Calculated properties

Within DFT (LDA), the (110) surface of Fe2PtPd [Pmmm] (4.3 Å film) is found to have a density of states within about 0.2 eV of the Fermi energy of 1.032 states/eV per atom and a highest spin moment of any atom of 2.856 μ_B. A (1 0 0) slab of tetragonal ThCu2Si2 [I4/mmm, No. 139] (6.1 Å thick layer) was studied in r²SCAN+D3(BJ)-ATM (remark: doubtful), where its density of states within about 0.2 eV of the Fermi energy equals 0.592 states/eV per atom. Within DFT (LDA), a (0 0 1) slab of monoclinic Ti3GaAl2 [P2/m, No. 10] (13.9 Å thick layer) is found to have a density of states within about 0.2 eV of the Fermi energy of 1.113 states/eV per atom. The (100) surface of WMnAs [P4/nmm] (7.5 Å film) was studied in DFT-PBE (remark: doubtful), where its density of states within about 0.2 eV of the Fermi energy equals 1.143 states/eV per atom. Within BLYP, a (1 0 0) slab of B27 TiSi (13.1 Å thick layer) is found to have a density of states within about 0.2 eV of the Fermi energy of 0.564 states/eV per atom. A (1 0 1) slab of tetragonal NiIn2 [I4/mcm, No. 140] (4.2 Å thick layer) was studied in DFT-PBE (remark: doubtful), where its density of states within about 0.2 eV of the Fermi energy equals 0.838 states/eV per atom. Within WC, a (11-20) slab of rhombohedral Ti2CN [R-3m, No. 166] (9.0 Å thick layer) is found to have a density of states within about 0.2 eV of the Fermi energy of 0.435 states/eV per atom. Within RPBE, the (100) surface of gamma-TiCu [P4/nmm] (7.8 Å film) is found to have a density of states within about 0.2 eV of the Fermi energy of 1.031 states/eV per atom. The (111) surface of Nb [Im-3m] (6.7 Å film) was studied in rev-vdW-DF2, where its density of states within about 0.2 eV of the Fermi energy equals 1.043 states/eV per atom. A (0 0 1) slab of cubic Mg [Fm-3m, No. 225] (15.8 Å thick layer) was studied in DFT-PBE, where its density of states within about 0.2 eV of the Fermi energy equals 0.540 states/eV per atom. The (100) surface of GaAl6 [C2/m] (9.4 Å film) was studied in DFT (LDA), where its density of states within about 0.2 eV of the Fermi energy equals 0.385 states/eV per atom. Within DFT-PBEsol, a (1 1 0) slab of B2 AuMg (4.6 Å thick layer) is found to have a density of states within about 0.2 eV of the Fermi energy of 0.370 states/eV per atom.